Calculated properties

compound, symmetry, case, functional, remark, result
a single Mg adatom at an A step (with a square microfacet) of Ag(111), -, -, transition-state theory on RPBE with r2SCAN+rVV10's prefactor, "the same calculation in r2SCAN+rVV10 missed its lab check on barriers; the prefactor is assumed, and may be tenfold off", single-path rate of adatom descent at the step via atomic exchange at 25 °C 6.6e+09 s⁻¹; single-path rate of adatom descent at the step via atomic exchange at 100 °C 2.1e+10 s⁻¹; single-path rate of adatom descent at the step via atomic exchange at 250 °C 7.9e+10 s⁻¹
(101) surface of α-cristobalite SiO2 with a single-silanol density of 4.9 nm⁻², -, "etch step (*CH2)(*O)2SiF + H(g) → (*CH2)(*O)SiF• + *OH (H• breaking the Si-O back bond, from the O side; CH2 in place of one of the site's O neighbours), 1.63 nm² surface cell", HSE06-D3(BJ)//r2SCAN+rVV10, not checked against measurements, reaction energy from separated reactants to product 1.19 eV
bixbyite In2O3, -, "molybdenum on the indium site neighboring aluminum on the indium site (Mo_In–Al_In), charge +3, on the In site with 6 O at 2.18 Å and the In site with 6 O at 2.13 to 2.23 Å, atom: Mo with 6 O at 1.82 to 2.18 Å, part of the defect", HSE06 ΔSCF on r2SCAN geometries, "such values missed their lab check, which had only other elements", Mo 3d core-level binding energy shift relative to substitutional Mo on the In site in charge state +3 -0.10 eV
"freestanding (001)-oriented film of SnO2 in the α-PbO2 structure (Pbcn, 4 cation layers thick)", -, "hkl relative to a 4.7 Å × 5.7 Å × 5.2 Å cell, unpassivated", r2SCAN+rVV10, this method missed its lab check; it may have no barrier to the lower form; only metastable, "cation layer 1–2 spacing change vs. bulk (layer 1 at surface, avg. of both sides) -0.6 %; cation layer 2–3 spacing change vs. bulk (layer 1 at surface, avg. of both sides) 1.0 %"
luzonite Ga3AlAs4, P-43m, "boron on the arsenic site (B_As), alloy with ordered site occupancies", hybrid DFT (HSE06), may be too deep, charge-state transition level (-1/-2) referenced to the VBM 0.48 eV; charge-state transition level (-1/-2) under the CBM 1.19 eV
Si substituting for Ti at the Σ3 (112)[1-10] symmetric tilt grain boundary in rock-salt TiN, -, "most stable site, one solute atom per 0.88 nm²", DFT (r2SCAN), -, nearest N neighbor distance of the Si solute 1.82 Å; nearest Ti neighbor distance of the Si solute 2.44 Å; q_Bader of the Si solute 1.96 e; Voronoi volume of the Si solute 9.6 Å3
diffusion of the interstitial C along the coherent interface of C54 TiSi2(001) with O-terminated α-quartz SiO2(0001), -, "1:1 surface cell match, 0.1° rotation, SiO2 strained by -2.9% and -3.4%, a < b < c setting", RPBE, the same calculation in r2SCAN missed its lab check; an idealized interface, "ΔE_seg (reference: same defect in bulk TiSi2, negative = segregation favored) -1.76 eV"
a-InGaO (In:Ga = 2:1), -, "O atom (bonded to 3 In and 1 Ga; 2.91 Å from the defect) at an O vacancy holding one H (charge -1; as H on metal; the missing O was bonded to 2 In and 1 Ga; nearest metals Ga at 1.5 Å, In at 2.0 Å, In at 2.6 Å, In at 3.2 Å and Ga at 3.2 Å)", DFT (r2SCAN), "such values missed their lab check; a learned potential made the glass; it may ionize in a larger cell; metals trap two of the electrons, and in HSE06 such forms are almost never as stable as charge +1", ¹⁷O QCC (C_Q) 2.29 MHz; asymmetry parameter of the nuclear quadrupole interaction 0.43
hydroxylated monoclinic HfO2(-111) slab carrying 2.3 bridging and 2.3 terminal OH groups per square nanometer, -, "band of the Hf-O stretch of O bonded to two Hf and Ru (mixed with the antisymmetric Hf-O stretch of O bonded to three Hf and Ru; Ru-O stretch of O bonded to two Hf and Ru; the higher in wavenumber of 2 such; one mode per cell) at the reacting site after the step O-H* + RuCp2 → O-Ru(C5H5)* + CpH, cell area 1.3 nm²", r2SCAN+rVV10, the product may have lower forms, bond length averaged over the stretching bonds 2.047 Å; longitudinal interatomic force constant (Cartesian IFC) of the bond 9.3 eV/Å²
"amorphous mixed oxide of indium, gallium and zinc in the atomic proportions 4:1:1", -, "O atom (bonded to 3 In; 3.83 Å from the defect) at an O vacancy (charge +2; the missing O was bonded to 3 In; nearest metals In at 2.3 Å, In at 2.4 Å, In at 2.8 Å, In at 3.6 Å and In at 3.6 Å)", DFT (r2SCAN), "not checked against measurements; a learned potential made the glass; includes a lasting rearrangement of the glass; without the cell's charged background, about 0.2 eV higher per unit of positive charge; with the core hole its sign may differ", "O 1s binding energy shift without final-state effects, relative to the O average in the defect-free film -0.07 eV; change in the atom's initial-state O 1s binding energy on introducing the defect 0.33 eV"
"amorphous mixed oxide of indium, gallium and zinc in the atomic proportions 2:1:3", -, "O atom (bonded to 2 In and 2 Zn; 2.54 Å from the defect) at two interstitial H from a split H2 (charge 0; as one H on metal and a hydroxyl; the metals nearest to either H are Zn at 1.7 Å, Zn at 1.8 Å, Zn at 2.2 Å, In at 2.6 Å and In at 2.8 Å)", DFT (r2SCAN), not checked against measurements; a learned potential made the glass; with the core hole its sign may differ, "O 1s binding energy shift without final-state effects, relative to the O average in the defect-free film 0.28 eV; change in the atom's initial-state O 1s binding energy on introducing the defect 0.02 eV"
one adsorbed chromium atom at a step with a triangular microfacet (B type) on the (111) surface of palladium, -, -, r2SCAN+rVV10, "this method missed its lab check on metal adatoms; the adatom is metastable, as it's lower once it enters or rearranges the surface; the slab's magnetism may be an artefact", "E_ads at the step foot (vs. free atom, negative = bound) -3.859 eV"
Ge-Si bond-breaking step in wet etching of SiGe (modeled by the GeH2(SiH3)-SiH3 cluster) by liquid water, -, "with 1 more explicit water, in pure H2O, direct path bypassing any adduct", ωB97M-V/C-PCM//B3LYP-D4, this method missed its lab check, "Gibbs energy change ΔG for forming the prereaction complex from the separated reactants at 25 °C 25.8 kJ/mol; activation free energy with respect to the isolated reactants at 25 °C (Ge–Si scission with Ge–O formation and H transfer) 210.1 kJ/mol; relative free energy of the product complex (PC) at 25 °C, with the sum of the isolated reactants set to zero 29.9 kJ/mol"
N_O defect near the interface between amorphous HfO2 and the amorphous InGaZn4O7 beneath it, -, "d = 2.9 Å from interface 2 into a-InGaZn4O7, first shell 1 Ga / 3 Zn", hybrid DFT (HSE06), one site in one model; shallow levels aren't counted; includes a wider rearrangement of the stack; a more oxidized form may be more stable; its depth differs with its charge, stable charge state at the VBM of amorphous InGaZn4O7 5 e; stable charge state with the Fermi level at the conduction band minimum of a-InGaZn4O7 -1 e
amorphous Ga-Zn oxide (Ga:Zn = 2:1), -, "O atom (neighbours Ga at 1.76 Å (which has 4 O), Ga at 1.77 Å (4 O); 3.58 Å from the defect) at an O vacancy (charge +2; the missing O was bonded to 3 Ga and 1 Zn; nearest metals Ga at 2.4 Å, Ga at 2.4 Å, Ga at 2.5 Å, Zn at 2.7 Å and Zn at 3.0 Å)", DFT (r2SCAN), "not checked against measurements; a learned potential made the glass; includes a lasting rearrangement of the glass; without the cell's charged background, about 0.2 eV higher per unit of positive charge; with the core hole its sign may differ", "O 1s binding energy shift without final-state effects, relative to the O average in the defect-free film -0.71 eV; change in the atom's initial-state O 1s binding energy on introducing the defect -0.92 eV"
the aqueous cleavage of the Si-O bond of Si(C(CH3)3)(CH3)2-OSiH3 (a cluster model of a silylated oxide or low-k film) by H3PO4, -, "3 further explicit waters, etchant at 1 mol/L, direct path with no adduct", PBE0-D3(BJ)/SMD//B3LYP-D4, this method missed its lab check; the change with temperature is unreliable, common logarithm of the transition-state theory (TST) rate per bond per second in 1 molar etchant at 80 °C -8.5; common logarithm of the transition-state theory (TST) rate per bond per second in 1 molar etchant at 160 °C -6.3
gaseous FeH2, -, name: iron dihydride, binary-encounter-Bethe (BEB) theory on G0W0 levels//ωB97X-D3(BJ), not checked against measurements, 100 eV total electron ionisation (EI) cross-section 4.76 Å²; 200 eV total electron ionisation (EI) cross-section 3.98 Å²; 500 eV total electron ionisation (EI) cross-section 2.55 Å²; 1000 eV total electron ionisation (EI) cross-section 1.62 Å²
transition state of the gas-phase silylation Cu(acac)2 + SiH2Cl2 → Cu(SiHCl2)(acac) + Hacac, -, "doublet path; Hacac: acetylacetone (enol), acac: acetylacetonate", ωB97X-D3(BJ), -, imaginary frequency magnitude 1368 1/cm; r_Cu–H (extra reactant–reactant bond) 1.80 Å; order of the additional copper-hydrogen bond between the two reacting species from Mayer analysis 0.21; net charge of the first reactant fragment from Hirshfeld population analysis 0.13 e; summed atomic spin populations Σρ_spin of the reactant 1 fragment 0.84
4H-SiC, -, "oxygen at an interstitial site neighboring scandium on the silicon site (O_i–Sc_Si), 4H polytype, charge state +1, C1 symmetry, close to Cs", RPBE at r2SCAN's lattice, the ground state's spin is unsure, O–C bond length at the defect 1.377 Å
the gas-phase ligand exchange Sn(N(CH3)2)4 + Zn(C2H5)2 → Sn(N(CH3)2)3(C2H5) + Zn(N(CH3)2)(C2H5), -, -, ωB97X-D3(BJ), -, molar reaction entropy ΔrS at T = 298 K and p = 1 bar 28.4 J/(mol K); ΔZPVE from reactants to products 0.4 kJ/mol
InAlP2, P-4m2, As on In's site, hybrid DFT (HSE06), -, nearest-neighbor As-P distance (charge state -1) 2.44 Å; As dopant offset from the lattice site at q = -1 0.53 Å; nearest-neighbor As-P distance (charge state -2) 2.39 Å; As dopant offset from the lattice site at q = -2 0.89 Å
wurtzite GaN, P63mc, "Ca on Ga's site next to In on Ga's site, charge 0, spin 1/2, about C1 symmetry, nucleus: Ca with 4 N at 2.20 to 2.26 Å, part of the defect, 2.26 Å from the atom with the most spin", DD-PBE0 on HSE06 geometries, -, ⁴³Ca quadrupolar coupling constant CQ -3.57 MHz; Voronoi atomic spin population ρ 0.040 electrons
"reactant-side complex (gas-phase protolysis, Ti(CH3O)3Br + CH3OH → Ti(CH3O)4 + HBr)", -, singlet state, PBE0-D3(BJ)//ωB97X-D3(BJ), not checked against measurements, ΔH_298 with respect to the isolated reactants -39.6 kJ/mol
rutile (TiO2), -, "iron on the titanium site (Fe_Ti), total spin moment of 4 μB in the +2 charge state and 3 μB in the +1 charge state", DD-r2SCAN, one charge is never the lowest (negative U); the spin is unsure; depends on the cell's size; such values missed their lab check, "ħΩ (charge +2, +2/+1 configuration coordinate) 31 meV; ΔE_rel at q = +1, initial geometry q = +2 0.99 eV; HR factor, q = +1, starting at the q = +2 geometry 24; ħΩ (charge +1, +2/+1 configuration coordinate) 34 meV; free-to-bound emission linewidth at 0 K (electron capture in charge state +2) 0.52 eV"